We ran HSE06 on r²SCAN geometries on an In atom (bonded to 5 O; to 6 O without the defect; 2.34 Å from the defect) at interstitial H (charge -1; as a hydroxyl; nearest metals In at 2.3 Å, In at 2.6 Å, In at 2.7 Å, In at 2.9 Å and In at 3.0 Å) in amorphous In2O3 (remark: such values missed their lab check, which had only other elements; a learned potential made the glass; metals trap two of the electrons, and in HSE06 such forms are almost never as stable as charge +1; includes a lasting rearrangement of the glass; the sign means little, as η is near 1) and found that its ¹¹⁵In quadrupolar coupling constant C_Q is 163 MHz.
We ran DFT-r2SCAN on W_Ge-doped rutile-type GeO2 (P42/mnm) at 6.25% Ge-site occupancy (2.2×10^21 cm^-3) (periodic array of neutral dopants, at the undoped r2SCAN lattice, site symmetry mmm) (remark: not checked against measurements; another form is close in energy, and other methods may prefer it) and found that its ⟨Δa/a⟩ expected on full cell relaxation is 0.595 %, its c-axis lattice strain upon cell relaxation is 0.930 %, its stress-free strain perpendicular to c is 0.427 %, its Δa/a per unit doping concentration is 2.66 Å³ and its calculated ΔEg from dopant-induced strain only is -0.270 eV.
When the antimony interstitial in zinc-blende gallium(III) arsenide in F-43m, No. 216 (ground-state configuration along the migration path) is calculated with DFT-HSE06 (remark: a rival form or path lies close; the same calculation in r2SCAN missed its lab check), the lowest eigenvalue of the elastic dipole tensor in charge state +1, with the Fermi level at the VBM (positive for lattice expansion) is 11.9 eV, the middle principal elastic dipole moment at charge +1, Fermi level at VBM (sign convention: positive expands the crystal) is 15.2 eV and the largest eigenvalue of the defect force-dipole tensor at charge +1, with the Fermi level at the valence band edge (positive when the defect expands the lattice) is 26.3 eV.
We ran DFT-r2SCAN on Mn segregant at the N-terminated Ir(111)/WC-type TaN(0001) coincidence interface (solute coverage 1 atom per 1.02 nm², 16:13 coincidence cell, 13.9° rotation, TaN strained 2.7% and 2.7%) (remark: not checked against measurements; an idealized interface, with no sites tried inside the TaN) and found that its E_seg,min (from a bulk Ir substitutional site, negative if bound) is -0.88 eV.
When the band of the umbrella of CH3 bonded to N (mixed with the antisymmetric deformation of CH3 bonded to N; 8 modes per cell) at the reacting site after the step Hf(NMe2)4 → Hf(NMe2)3* + NMe2* on p(2×2) asymmetric-dimer phase of bare Ge(100) (cell area 1.3 nm²) is calculated with DFT-PBEsol (remark: not checked against measurements; another conformer than in r2SCAN+rVV10; the product may have lower forms; rough, from few k-points), the total in-plane IR intensity per cell (both components added) is 290 km/mol.
We ran DD-r²SCAN on silicon-site chromium in sinoite (disilicon dinitride oxide) (total magnetic moment 2 μB for q = 0 and 3 μB for q = -1) and found that its charge-state transition level (0/−) referenced to the VBM is 3.73 eV and its charge-state transition level (0/−) under the CBM is 4.32 eV.
When substitutional technetium in c-silicon (total magnetic moment 2 μB for q = +1 and 1 μB for q = 0) is calculated with DFT-HSE06 (remark: such barriers missed their lab check, and real ones can be far lower), the classical thermal barrier for hole capture from the 1D configuration-coordinate model, starting charge state 0 is 0.01 eV and the Marcus barrier for hole capture in charge state 0 is 0.01 eV.
We ran LAK on r²SCAN geometries on an O atom (bonded to 2 In and 1 Ga at 1.87 to 2.12 Å) in amorphous In-Ga oxide (In:Ga = 1:1) (defect-free, quenched sample 5) (remark: such values missed their lab check; a learned potential made the glass) and found that its ¹⁷O quadrupolar coupling constant C_Q is 5.73 MHz.
We ran RPBE//rev-vdW-DF2 on the reaction Sc(acac)3* → Sc(acac)2* + acac* on Al/Sc-terminated Al3Sc(111) precovered with 1.5 acac per nm² (2.03 nm² cell, acac: acetylacetonate) (remark: the saddle has no imaginary mode on a rigid slab; DFT didn't follow the whole path; the reactant is unbound in this method, so this means little) and found that its ETS − EIS, with the adsorbed reactant as initial state is 0.53 eV.
When Y interstitial in hydrogenated amorphous silicon carbonitride (a-SiCN:H, 21 at.% H) (defect charge +2, EF at mid-gap, mean over cells (lowest-energy site in each)) is calculated with DFT-r2SCAN (remark: not checked against measurements; the glass is a bond-switching model; the guest binds to a flaw of the glass in some cells; the glass settled further in some cells; charge or spin leaves the guest in some cells), the solution energy referenced to bulk Y is -1.40 eV and the solution energy relative to an isolated Y atom is -5.51 eV.
When CCO* → C2* + O* on Al/Cu-terminated η2-CuAl(001) (axes b < c < a) is calculated with r²SCAN+rVV10//rev-vdW-DF2 (remark: the same calculation in rev-vdW-DF2 missed its lab check; the surface itself rearranges), the ETS − EIS, with the adsorbed reactant as initial state is 0.90 eV.
When the first transition state in the aqueous cleavage of the Si-O bond of Si(C2H5)(CH3)2-OSiH3 (a cluster model of a silylated oxide or low-k film) by OH⁻ (3 further explicit waters, etchant at 1 mol/L, associative path; at this point: Si-O forms) is calculated with B3LYP-D4/C-PCM, the length of the Si–O bond to the leaving group is 1.756 Å, the imaginary-mode frequency νi (magnitude) is 110 1/cm, the forming Si–O bond distance is 2.388 Å and the angle between the forming bond and the leaving-group bond is 178 °.
When a surface Ti atom (bonded to 5 N and H, and to B of the adsorbate; 0.1 Å below the adsorbate-free surface's top heavy atom) beside the adsorbed product of the step BH3 → BH2* + H* on bare TiN(100) surface (adsorbed at a surface density of 0.86 × 10¹⁴ per cm²) is calculated with r²SCAN ΔSCF on r²SCAN+rVV10 geometries (remark: its lab check passed, but had no case like this; its calibration, in a metal, may not carry over; the product may have lower forms), the EB(Ti 2p3/2) (EF = 0, calibrated to one experimental line) is 454.86 eV.
We ran DFT-r2SCAN on an H atom (neighbours In at 1.80 Å (which has 4 O); nearest O at 2.71 and 2.73 Å) at an O vacancy holding two H (charge 0; as two H on metals; the missing O was bonded to 1 In and 3 Zn; nearest metals Zn at 1.9 Å, Zn at 2.0 Å, In at 2.1 Å, Zn at 2.7 Å and Zn at 2.9 Å) in amorphous In-Zn-O with In:Zn = 1:2 (remark: such values missed their lab check, which had only other elements; a learned potential made the glass) and found that its ²H NMR quadrupolar coupling parameter C_Q is 0.051 MHz and its quadrupole asymmetry parameter η is 0.04.
We ran r²SCAN ΔSCF on r²SCAN+rVV10 geometries on a Br atom (in Br3Ti; bonded to Ti, and to Ru of the surface) of reacted TiBr4 (split into Br3Ti (on O and Ru) and Br (on Ru)) on Ru(0001), with a quarter layer of O in hcp hollows (2×2) (coverage 0.99 per nm²) (remark: its lab check passed, but had no case like this; other products may be lower) and found that its EB(Br 3d5/2) (EF = 0, calibrated to one experimental line) is 68.97 eV.
When the etch step (*O)SiF3 + CF3(g) → *OCF3 + SiF3(g) (CF3• breaking the last Si-O back bond, from the O side; once the site has reacted with 1 HF) on a-SiO2 with an areal fluorine density of 4.1×10¹⁴ cm⁻² (initial first coordination shell of one Si: F at 1.56, 1.56, 1.57 Å and O at 1.60 Å, in-plane cell area 1.45 nm²) is calculated with transition-state theory on HSE06-D3(BJ)//r²SCAN+rVV10 (remark: this method missed its lab check on barriers; one patch of a glass that a learned potential made; one site of one small amorphous model; semilocal DFT tends to lower or remove radicals' barriers; the surface is metastable, as it has a lower form), the log10 of the rate in s⁻¹ at which a free site reacts over the barrier with the gas at 1 Torr, 25 °C is -39.4, the log10 of the rate in s⁻¹ at which a free site reacts over the barrier with the gas at 1 Torr, 250 °C is -21.8 and the log10 of the rate in s⁻¹ at which a free site reacts over the barrier with the gas at 1 Torr, 600 °C is -12.3.
When interstitial H in NiSi in Pnma (MnP type structure, 96-site supercell) is calculated with DFT-r2SCAN, the H Bader charge is -0.27 e, the shortest H-Ni interatomic distance is 1.67 Å, the CN(H) is 5, the defect relaxation volume is 3.1 Å³, the algebraically smallest principal value of the double-force tensor is 2.1 eV and the intermediate eigenvalue of the elastic dipole tensor is 4.0 eV.
When antiparallel bilayer PtS2 sliding from AbC AcB to AbC BaC stacking (under a normal load of 1 GPa, stacking sequence read from the bottom, uppercase = anion) is calculated with rev-vdW-DF2 (remark: not checked against measurements; this method probably binds layers somewhat too strongly), the barrier to relative in-plane translation of the layers is 34.49 meV per unit cell and the E_barrier/A for interlayer sliding is 3.166 meV/Å^2.
We ran DFT-r2SCAN on an aluminum–tin defect pair (Al_Ga–Sn_Ga) in β-gallia (charge state +1, at the Ga site coordinated by 6 O at 1.94–2.07 Å) (remark: such values missed their lab check) and found that its O 1s BE(defective) − BE(pristine), initial state only, single atom, higher-valued of 2 kinds of site at 3.2 Å from the defect centre is 0.22 eV, its initial-state O 1s core-level binding-energy shift relative to the perfect crystal (single atom 3.4 Å from the defect center, lower value of the 2 inequivalent sites at that distance) is 0.71 eV and its O 1s BE(defective) − BE(pristine), initial state only, single atom, higher-valued of 2 kinds of site at 3.4 Å from the defect centre is 0.78 eV.
When Mn-substituted InGaZnO4 (R3m, 11.1% of the Zn sublattice, 1.4×10²¹ cm⁻³) (periodically doped crystal, Ga and Zn segregated by layer, neutral dopants, cell held at the pristine r2SCAN size and shape, no spin-orbit interaction) is calculated with TASK on r²SCAN geometries (remark: not checked against measurements; the valence band edge is ill-defined), the calculated mean energy of the second-lowest majority-spin Mn d level in the gap above the valence band edge is 1.06 eV, the calculated bottom of the second-lowest majority-spin Mn d level in the gap (above the valence band edge) is 1.01 eV, the calculated top of the second-lowest majority-spin Mn d level in the gap (above the valence band edge) is 1.12 eV, the filling of the second-lowest majority-spin Mn d level in the gap is 100 % and the share on Mn of the second-lowest majority-spin Mn d level in the gap is 65 %.
When interstitial hydrogen just below the silicon-terminated (10-12) surface of TaSi2 (weakest-bound of 10 H_ads per cell (9.8 nm⁻²) taken to its lowest-energy site with depth between 2.15 and 4.3 Å, the rest remaining H_ads) is calculated with r²SCAN+rVV10 on rescaled rev-vdW-DF2 geometries (remark: the same calculation in rev-vdW-DF2 missed its lab check on pure metals; reference state: metastable, as a structure with another adatom moved lies lower), the ΔE vs. H(ads) is 0.93 eV.
When the reaction Ti* + 2 In(CH3)3(g) → [2 In in Ti's place, with 2 CH3 adsorbed]* + Ti(CH3)4(g) at a top Ti atom (originally bonded to 5 O) on pristine anatase TiO2(101) (1.55 nm² surface cell) is calculated with r²SCAN+rVV10 (remark: not checked against measurements; a state may be metastable), the ΔE_conv is 1.72 eV.
We ran DFT-HSE06 on an aluminum–yttrium defect pair (Al_Zr–Y_Hf) in ordered Hf0.5Zr0.5O2 in Pc, No. 7 (atomically ordered alloy, global-minimum geometry for each charge state q) (remark: not checked against measurements) and found that its ΔE_form at ε_vol = -1.5% (hydrostatic), q = -2, EF at VBM is 94 meV, its ΔE_form at ε_vol = +1.5% (hydrostatic), q = -2, EF at VBM is -109 meV, its change in defect formation energy at +2% biaxial strain in the (001) plane for charge state -2, with the Fermi level at the VBM is -212 meV and its change in defect formation energy at +1% strain under uniaxial stress along [100], charge state -2, Fermi level at the VBM is -16 meV.
When silicon-site calcium in 4H-silicon carbide (4H polytype, charge 0, spin 1, on the quasi-cubic site of Si, about Cs symmetry, nucleus: C with 4 Si at 1.87 to 1.90 Å, 2.78 Å from the atom with the most spin, mean of 2 alike) is calculated with r²SCAN on HSE06 geometries, the Voronoi atomic spin population ρ is 0.052 electrons.
We ran HSE06 on r²SCAN geometries on an O atom (bonded to 3 In and 1 Zn; 3.87 Å from the defect) at an O vacancy (charge 0; the missing O was bonded to 2 In and 2 Zn; nearest metals In at 1.6 Å, In at 1.8 Å, Zn at 2.3 Å, Zn at 2.5 Å and Zn at 3.2 Å) in amorphous InGaZnO_x (In/Ga/Zn molar ratio 3/1/1) (remark: such values missed their lab check; a learned potential made the glass; includes a lasting rearrangement of the glass) and found that its ¹⁷O quadrupolar coupling constant C_Q is 1.94 MHz.
When a C atom (bonded to 3 H and C; one of 4 alike) of intact adsorbed Hf(NEtMe)4 on clean (111) surface of copper (adsorbed at a surface density of 0.67 × 10¹⁴ per cm²) is calculated with r²SCAN ΔSCF on r²SCAN+rVV10 geometries (remark: its lab check passed, but had no case like this; the hole is probably overscreened in this small cell; a charge-transfer final state, so the main line may lie higher), the EB(C 1s) (EF = 0, calibrated to one experimental line) is 285.71 eV.
When the aqueous equilibrium [La(C2H4NO2)(H2O)8]²⁺ + C2H4NO2⁻ ⇌ [La(C2H4NO2)2(H2O)5]⁺ + 3 H2O (ligand, in any protonation state: glycinate) is calculated with r²SCAN-D4/SMD//B3LYP-D4 with no outer waters (remark: the same calculation in ωB97M-V/SMD missed its lab check; the method's mean absolute error on like measurements is 10.1 log units), the decadic logarithm of the complexation constant at 25 °C is 7.8.
When MgZnO2 (Pmc21) with Mo on 6.25% of the Zn sites (1.3×10²¹ cm⁻³) (ordered alloy, periodic array of neutral dopants, at the undoped r2SCAN lattice, site symmetry 1, no spin-orbit coupling) is calculated with DFT-r2SCAN (remark: not checked against measurements; another form is close in energy, and other methods may prefer it; dopant states pin the Fermi level, so the carrier count is an estimate), the band centre of the minority-spin Mo d states in the conduction band above the VBM is 5.17 eV, the bottom of the minority-spin molybdenum d level in the conduction band above the valence band edge is 4.73 eV, the top of the spin-minority Mo d states lying in the conduction band relative to the valence band maximum is 5.91 eV, the occupancy of the minority-spin Mo d resonance in the conduction band is 0.0 % and the minority-spin Mo d conduction-band level weight on Mo is 65 %.
When the aqueous deprotonation with ligand loss [Mn(C4H5O6)(H2O)4]⁺ → [Mn(C4H4O6)(H2O)3] + H2O + H⁺ (ligand, in any protonation state: L-tartrate) is calculated with ωB97M-V/SMD//B3LYP-D4 with 12 explicit outer waters (remark: this method missed its lab check; the method's mean absolute error on like measurements is 1.6 log units), the dissociation constant (pKa, 25 °C) is 5.6 and the ΔrG° at 25 °C is 31.8 kJ/mol.
We ran r²SCAN with half a core hole on an O atom (neighbours Ga at 1.80 Å (which has 4 O), Ga at 2.03 Å (3 O), In at 2.11 Å (5 O); 3.17 Å from the defect) at an O vacancy (charge 0; the missing O was bonded to 1 In and 3 Ga; nearest metals Ga at 1.5 Å, Ga at 2.0 Å, Ga at 2.4 Å, In at 2.5 Å and Ga at 3.2 Å) in amorphous InGaZnO_x (In/Ga/Zn molar ratio 1/4/1) (spectrum broadened by 1 eV, photon energies calibrated using the experimental ZnO peak) (remark: not checked against measurements; a learned potential made the glass) and found that its maximum cross-section σ_max of the 1st of 3 O K-edge absorption peaks is 0.76 Mb, its maximum cross-section σ_max of O K-edge absorption peak 2 of 3 is 1.13 Mb and its peak absorption cross section σ_peak at the oxygen K edge (3rd peak out of 3) is 0.46 Mb.
When Be on Pb's site in Pb2ZrTiO6 in R3m (on the 3a site with 9 O neighbours at a mean 2.77 Å) is calculated with DFT-r2SCAN (remark: this charge state isn't settled), the distance between Be and its nearest neighbor O in the +3 charge state is 1.63 Å, the distance of the Be atom from the lattice site, charge +3 is 1.09 Å, the distance between Be and its nearest neighbor O in the 0 charge state is 1.56 Å and the distance of the Be atom from the lattice site, charge 0 is 1.45 Å.
We ran PBEsol (partly with r²SCAN force constants) + T-matrix and Boltzmann transport on zirconium-site iron in monoclinic zirconium oxide (1 × 10^20 defects per cm^3, each with charge -1 and 5 unpaired electrons, no scattering by free carriers, mean over crystal directions) (remark: the same calculation in r2SCAN missed its lab check on dopants that give free carriers; the defect's scattering is probably a little low; leaves out scattering by the defect's spin or reorientation; the host's anharmonic force constants fit less well than usual) and found that its κL (300 K, boundary MFP 20 nm) is 4.69 W/m-K, its κL (300 K, boundary MFP 100 nm) is 6.62 W/m-K and its κL (300 K, boundary MFP 1000 nm) is 8.55 W/m-K.